Simulation summary

Formula & Symmetry & Theory & Magnetic moment [μB per atom] \\
\hline
Ti₄PN₃ & P6₃/mmc, #194 & r2SCAN & 0.0 \\
Au₂BaSiS₄ & I222, #23 & r2SCAN+rVV10 & 0.0 \\
Ca₂SiO₄ & P-3m1, #164 & r2SCAN & 0.0 \\
Ba3Pt4In4 & Immm & r2SCAN & 0.0 \\
Bi₄SeS₂ & R-3m, #166 & r2SCAN+D4 & 0.0 \\
Ag2MgSnTe4 & I-42m & r2SCAN & 0.0 \\
Sc₅Ge₄ & Pnma, #62 & r2SCAN & 0.0 \\
TiHf₂O₆ & Pbcn, #60 & r2SCAN & 0.0 \\
AlMgY₃ & Cmcm, #63 & r2SCAN & 0.0 \\
Pt₅Cr & Cmmm, #65 & r2SCAN & 0.0 \\
VCuF₆ & P-1, #2 & r2SCAN & 0.0 \\
Sr3Al2As4 & C2/c & r2SCAN+rVV10 & 0.0 \\
HgCu₂GeTe₂Se₂ & C2, #5 & r2SCAN+rVV10 & 0.0 \\
SnZn₂GeN₄ & Pmn2₁, #31 & r2SCANh & 0.0 \\
Pd5SbP & P4/mmm & r2SCAN & 0.0 \\
Zr₈Mg & C2/m, #12 & r2SCAN & 0.0 \\
BiLuO₃ & R3c, #161 & r2SCAN+rVV10 & 0.0 \\
Ga₂CaGe₂O₈ & P-1, #2 & r2SCAN+rVV10 & 0.0 \\
In₄Sb₃Se & I-42m, #121 & r2SCAN+rVV10 & 0.0 \\
Al₄SrO₇ & C2/c, #15 & r2SCAN & 0.0 \\
W₅N₆ & P6₃/mcm, #193 & r2SCAN & 0.0 \\
CuGeAsTe & R3m, #160 & r2SCAN+rVV10 & 0.0 \\
In₄Y₃ & R-3, #148 & r2SCAN & 0.0 \\
V₃NbO₈ & Pmma, #51 & r2SCAN+U & 0.3 \\
RhZr₃N & Cmcm, #63 & r2SCAN & 0.0 \\
CdTiB₂O₆ & R-3, #148 & HSE06 & 0.0 \\
Bi₃SrO₆ & R-3, #148 & r2SCAN+rVV10 & 0.1 \\
TaNaN₂ & I-42d, #122 & r2SCAN & 0.0 \\
HgKSb & P6₃/mmc, #194 & r2SCAN+rVV10 & 0.0 \\
ZnSbO₂Cl & P2₁/m, #11 & r2SCAN+rVV10 & 0.0 \\
AlNi₄ & I4/m, #87 & r2SCAN & 0.3 \\
kesterite SnZnAg₂Te₄ & - & HSE06 & 0.0 \\